IrRhZnAl (F-43m, cubic) | optB88-vdW | electronic density of states near the Fermi level (within about 0.2 eV) 0.263 states/eV per atom | mean Fermi velocity ⟨v_F⟩ 8.849 10⁵ m/s
TlNO3 (R3m, rhombohedral) | MACE-MPA-0 (machine-learned potential) (remark: doubtful: it relaxed to a cell whose proportions differ from the given one's by over 8%) | lowest q = 0 optical phonon frequency ν_opt (minus sign if imaginary) 66.54 cm^-1
TiZrInGa (P4mm, tetragonal) | DFT (PBEsol) | lowest q = 0 optical phonon frequency ν_opt (minus sign if imaginary) 100.0 cm^-1 | phonon-limited basal-plane resistivity at 300 K 15.66 uOhm cm | ρ_ph(300 K) along c 57.53 uOhm cm | λ 0.292 | mean free path l_e of conduction electrons at 300 K 6.758 nm
SrPdAg4 (P-6m2, hexagonal), -3% (10-10) biaxial strain | HSE06 hybrid DFT | theoretical E_g 0.00 eV
NiSnF6 (R-3), -2% uniaxial strain along [0001] | r2SCAN meta-GGA | lowest q = 0 optical phonon frequency ν_opt (minus sign if imaginary) 134.9 cm^-1
MgHg4SeTe4 (Imm2, orthorhombic), under 1 GPa pressure | r2SCAN meta-GGA | mean atomic volume 32.9 Å³ per atom
GaAl2BN4 (I-42m, tetragonal) | HSE06 hybrid DFT | theoretical E_g 4.37 eV
KTlH2F4 (I422, tetragonal) | r2SCAN meta-GGA | reciprocal of the direction-averaged inverse hole effective mass 0.991 m0
TiSiC2 (P6_3mc, hexagonal), -4.5% (10-10) biaxial strain | r2SCAN meta-GGA | lattice constant c 9.900 Å | density 3.765 g/cc | mean distance to the closest neighbouring atom 1.874 Å | minimum first-shell distance around Si 1.835 Å | longest Si bond length in the first coordination shell 1.958 Å | ε_zz (z normal to the (10-10) plane) 3.350 %
CdZn4Se2Te3 (R3m, rhombohedral), -1% uniaxial strain parallel to [1-100] | HSE06 hybrid DFT | mean atomic volume 27.7 Å³ per atom
orthorhombic CrB, +1.5% [001]/[010] shear strain | r2SCAN-L | electronic density of states near the Fermi level (within about 0.2 eV) 0.670 states/eV per atom | mean Fermi velocity ⟨v_F⟩ 3.297 10⁵ m/s | strain energy 1.274 meV atom⁻¹ | σ_shear 3.323 GPa
BaZn3Al4 (P4/mmm), on the lattice of CaZn3Al4 | DFT-LDA | theoretical E_g 0.00 eV
K2AgI2Br (Immm, orthorhombic), constrained to the K2NaI2Br lattice | HSE12 | theoretical E_g 3.61 eV
RhCu2 (I4/mmm) | DFT (PBEsol) | electronic density of states near the Fermi level (within about 0.2 eV) 1.075 states/eV per atom | mean Fermi velocity ⟨v_F⟩ 3.162 10⁵ m/s | unscreened plasma energy averaged over polarisation directions 5.894 eV | bare in-plane plasma frequency ω_p,ab 6.588 eV | c-axis Drude plasma frequency 4.176 eV | directionally averaged resistivity–mean free path product 6.795 10⁻¹⁶ Ω m²
HfSn2 (Cmcm, orthorhombic), (001) plane strained biaxially by -2.25%, remaining dimensions unchanged | DFT-LDA | electronic density of states near the Fermi level (within about 0.2 eV) 0.361 states/eV per atom
ordered Cd0.5Hg0.5S (R3m, rhombohedral) | PET-OMAD-S (machine-learned potential) | mean atomic volume 25.0 Å³ per atom
BaSrF2Br2 (P4mm, tetragonal) | DFT (PBEsol) | formation energy per atom -3.19 eV atom⁻¹
Ag2CdGeSeSTe2 (Cm, monoclinic) | r2SCAN meta-GGA | mean atomic volume 28.3 Å³ per atom
Y2Se3 (R-3c, rhombohedral) | SOGGA | electron band mass 0.79 m0
tetragonal HfO2, +1.5% (110) biaxial strain | DFT (PBEsol) | lowest q = 0 optical phonon frequency ν_opt (minus sign if imaginary) 61.54 cm^-1
Y3ZnAlIn (I4/mmm, tetragonal) | r2SCAN meta-GGA | density 5.420 g/cc | mean distance to the closest neighbouring atom 3.137 Å | unit cell dimension a 5.092 Å | lattice constant c 22.40 Å | average distance between Al and its 8 nearest neighbours 3.196 Å | average distance between In and its 8 nearest neighbours 3.196 Å
Fe8B3C (P422, tetragonal) | HSE06 hybrid DFT | mean atomic volume 9.5 Å³ per atom
chalcopyrite-type CuPN2 | r2SCAN meta-GGA | mean atomic volume 9.6 Å³ per atom
SrRhGa (P4/nmm), +1.5% biaxial strain in the (001) plane, other dimensions held | HISS | electronic density of states near the Fermi level (within about 0.2 eV) 0.137 states/eV per atom | strain energy 5.203 meV atom⁻¹ | direction-averaged in-plane stress σ_ip (positive for tension) 2.289 GPa